Computed values

Crystal	Symmetry	System	Theory	Remark	Result	observed
additional Bi atom in carbon-doped oxide (SiCOH) with one methyl per Si atom	-	cell average, taking the minimum-energy configuration from each cell	PBEsol on r2SCAN geometries	not checked against measurements; the glass is a bond-switching model	(2+/+) defect level above the top of the valence band 0.41 eV; (+/0) defect level above the top of the valence band 2.35 eV; (0/-) defect level above the top of the valence band 3.95 eV	-
Si2CN4 (silicon carbodiimide nitride)	#41	As_i defect	G0W0@r2SCAN + r2SCAN relaxation energies	a lower state may be missing; an unsure finite-size correction; the host's gap may be too narrow; not converged with the cell's size; not checked against measurements	(3+/2+) defect level above the top of the valence band 1.25 eV; (2+/+) defect level above the top of the valence band 1.64 eV	-
zinc-blende SiGe	F-43m	Pt on Si's site, an ordered alloy, in its lowest form at each charge	r²SCAN	the same atoms are lower as another defect; the spin is unsure; not checked against measurements	(+/0) defect level above the top of the valence band 0.18 eV; pressure coefficient of the (+1/0) transition level relative to the valence band maximum -4 meV/GPa; pressure derivative of the (+1/0) level depth below the conduction-band minimum -13 meV/GPa	-
single interstitial Y atom in a-SiO2	-	cell average, taking the minimum-energy configuration from each cell	DD-PBE0 on r2SCAN geometries	not checked against measurements; a learned potential made the glass; charge or spin leaves the guest in some cells	(3+/2+) defect level above the top of the valence band 4.87 eV; (2+/+) defect level above the top of the valence band 5.01 eV	-
Mo-site Nb paired with a neighbouring S vacancy in free-standing ML 2H-MoS2	-	-	dielectric-dependent range-separated hybrid r2SCAN	such values missed their lab check	(+/0) defect level above the top of the valence band 0.12 eV; (+/0) defect level below the bottom of the conduction band 2.64 eV; vacuum-referenced (+1/0) charge transition level -6.54 eV; (0/-) defect level above the top of the valence band 1.13 eV; (0/-) defect level below the bottom of the conduction band 1.62 eV; vacuum-referenced (0/-1) charge transition level -5.53 eV	-
beta-silicon nitride	-	Ge_Si defect	HSE06	the host's gap may be too narrow	(0/2-) defect level above the top of the valence band 4.74 eV; (0/2-) defect level below the bottom of the conduction band 1.03 eV	-
hexagonal boron nitride	-	P_i defect	DD-RSH-CAM	a lower state may be missing; this method missed its lab check	(0/-) defect level above the top of the valence band 3.54 eV; (0/-) defect level below the bottom of the conduction band 3.19 eV; (-/2-) defect level above the top of the valence band 5.76 eV; (-/2-) defect level below the bottom of the conduction band 0.97 eV	-
α-AlF3	R-3c	interstitial Cr	r2SCAN with HSE06 band edges	a lower state may be missing; less sure for a partly filled d or f shell; an unsure finite-size correction; the host's gap may be too narrow; the guest may have taken a host atom's site	(3+/2+) defect level above the top of the valence band 3.44 eV; (3+/2+) defect level below the bottom of the conduction band 7.07 eV	-
wurtzite zinc oxide	#186	P_O defect	DD-RSH-CAM	the host's gap may be too wide; this method missed its lab check	(4+/0) defect level above the top of the valence band 2.53 eV; (4+/0) defect level below the bottom of the conduction band 1.41 eV; (0/-) defect level above the top of the valence band 2.75 eV; (0/-) defect level below the bottom of the conduction band 1.19 eV	ZnO (P63mc): defect level above the valence band = 123 meV (for P, acceptor, photoluminescence)
hafnon (hafnium silicate)	-	Al_Si defect	HSE06	the host's gap may be too narrow; not checked against measurements	(0/-) defect level above the top of the valence band 0.69 eV; (0/-) defect level below the bottom of the conduction band 6.52 eV	-
monoclinic gallium oxide	-	Li_Ga defect, at the 4i position with 4 O nearest neighbours at 1.85 Å on average	DD-RSH-CAM	a lower state may be missing; the host's gap may be too wide	(-/2-) defect level above the top of the valence band 3.14 eV; (-/2-) defect level below the bottom of the conduction band 2.60 eV	-
sapphire (alumina)	-	Si_Al-V_O pair, energetically preferred configuration in each charge state	HSE06	not checked against measurements	(+/-) defect level above the top of the valence band 6.31 eV; pressure coefficient of the (+1/-1) transition level relative to the valence band maximum 32 meV/GPa; pressure derivative of the (+1/-1) level depth below the conduction-band minimum 19 meV/GPa	-
an adatom of Li on free-standing monolayer 1T-SnS2	-	-	HSE06	a shallow level, mostly set by the cell's size; depends on the cell's size; such values missed their lab check	(+/0) defect level above the top of the valence band 2.08 eV; (+/0) defect level below the bottom of the conduction band 0.45 eV; vacuum-referenced (+1/0) charge transition level -5.37 eV	-
α-quartz silica	-	C_O defect, total magnetization (μB): 0 for q = +2, 1 for q = +1	HISS	one charge is never the lowest (negative U); this method missed its lab check	(2+/+) defect level above the top of the valence band 2.83 eV; (2+/+) defect level below the bottom of the conduction band 6.15 eV	-
Ge4SSe3	#2	Al_i defect, alloy with ordered site occupancies	HSE06	a lower state may be missing; this method missed its lab check	(3+/+) defect level above the top of the valence band 0.42 eV; (3+/+) defect level below the bottom of the conduction band 1.04 eV	-
4H-silicon carbide	-	Rh_i defect, M_tot = 2 μ_B at q = +1, M_tot = 1 μ_B at q = 0, metastable state at q = 0	HSE06	the spin is unsure	(+/0) defect level above the top of the valence band 1.40 eV; (+/0) defect level below the bottom of the conduction band 1.74 eV	-